{"formula": "NaCu9Si3", "sg": "C2/m", "xc": "r2SCAN", "formation energy [eV per atom]": -0.04}
{"formula": "GaMoO4", "sg": "C2/m", "xc": "r2SCAN+U+rVV10", "formation energy [eV per atom]": -2.04}
{"formula": "AlSb2Se2Br4", "sg": "P-1", "xc": "r2SCAN+rVV10", "formation energy [eV per atom]": -0.77}
{"formula": "Li24Nb7PO32", "sg": "R3m", "xc": "HSE06", "formation energy [eV per atom]": -2.45}